{"compound": "cubic Sc2PdCu", "space_group": "Fm-3m, no. 225", "method": "r2SCAN", "reflectance at a wavelength of 450 nm [%]": 24, "reflectance at a wavelength of 550 nm [%]": 38, "reflectance at a wavelength of 633 nm [%]": 56, "reflectance at a wavelength of 650 nm [%]": 59}
{"compound": "hexagonal HfFe3Ge2", "space_group": "P6_3/mmc, no. 194", "method": "r2SCAN", "ε2^inter(0.5 eV)": 88, "ε2^inter(0.75 eV)": 46, "ε2^inter(1 eV)": 31, "ε2^inter(1.25 eV)": 26, "ε2^inter(1.5 eV)": 29, "ε2^inter(2 eV)": 21}
{"compound": "orthorhombic VCr3", "space_group": "Cmcm, no. 63", "method": "r2SCAN", "calculated Eg [eV]": 0.00}
{"compound": "monoclinic Mg5MnI12", "space_group": "C2/m, no. 12", "method": "r2SCAN+U+rVV10", "magnetic moment [μB/atom]": 0.00}
{"compound": "tetragonal Ni3Rh4Si", "space_group": "I4/mmm, no. 139", "method": "r2SCAN", "Fermi-level DOS projected onto Ni 3d orbitals (per eV per Ni atom)": 0.90, "Fermi-level DOS projected onto Rh 4d orbitals (per eV per Rh atom)": 0.85, "Fermi-level DOS projected onto Si 3p orbitals (per eV per Si atom)": 0.080}
{"compound": "tetragonal Ba2Ag7Zn", "space_group": "P-4m2, no. 115", "method": "r2SCAN", "ε2^inter(3 eV)": 3.6, "ε2^inter(5 eV)": 4.3}
{"compound": "C6H8ClNO2", "space_group": "P21/c", "method": "r2SCAN+rVV10", "average C Bader charge [e]": 0.36, "average H Bader charge [e]": 0.29, "average O Bader charge [e]": -1.19, "average N Bader charge [e]": -1.36, "average Cl Bader charge [e]": -0.75}
{"compound": "monoclinic LaAg2InF8", "space_group": "P2/m, no. 10", "method": "HSE06", "calculated Eg [eV]": 3.69}
{"compound": "Cs3HSe2O8 phase III", "method": "r2SCAN", "electronic band gap at the r2SCAN level without SOC [eV]": 4.83}
{"compound": "orthorhombic Ag2HgSeCl2", "space_group": "Cmc2_1, no. 36", "method": "r2SCAN+rVV10", "Hg–Se nearest-neighbor distance [Å]": 2.49, "Ag–Cl nearest-neighbor distance [Å]": 2.57}
{"compound": "cubic Ba6Sn2NS", "space_group": "Fm-3m, no. 225", "method": "r2SCAN+rVV10", "DOS at EF [per eV per atom]": 0.79}
{"compound": "tetragonal CrNi4Zn3", "space_group": "P4/mmm, no. 123", "method": "r2SCAN", "mean atomic volume [Å3/atom]": 11.6}
{"compound": "monoclinic PdSnS3", "space_group": "C2/m, no. 12", "method": "HSE06", "calculated Eg^dir [eV]": 2.34, "bandgap calculated with spin–orbit coupling (SOC) [eV]": 1.97, "calculated min. direct gap (incl. SOC) [eV]": 2.34}
{"compound": "monoclinic Ba3Ga10GeO20", "space_group": "C2/m, no. 12", "method": "r2SCAN", "number of 4s electrons per germanium atom in filled states": 0.6, "VBM-referenced center of mass of the occupied Ge 4s partial DOS [eV]": -7.04, "number of 4p electrons per germanium atom in filled states": 0.9, "VBM-referenced center of mass of the occupied Ge 4p partial DOS [eV]": -3.96, "number of 2p electrons per oxygen atom in filled states": 5.0, "VBM-referenced center of mass of the occupied O 2p partial DOS [eV]": -1.96}
{"compound": "tetragonal HfZr2Ga2", "space_group": "P4/mbm, no. 127", "method": "r2SCAN", "magnitude of the Hf spin magnetic moment with spin-orbit coupling [μB]": 0.26, "total spin moment (SOC included) [μB per formula unit]": 1.05}
{"compound": "Hf2TiRu3", "space_group": "P4/mmm", "method": "r2SCAN", "titanium electric field gradient (Vzz) [×10²¹ V/m²]": -0.49, "η of the EFG at Ti": 0.00, "Ti quadrupolar coupling constant CQ (absolute value) [MHz]": 2.90, "maximum titanium nuclear quadrupole resonance (NQR) frequency [MHz]": 0.621}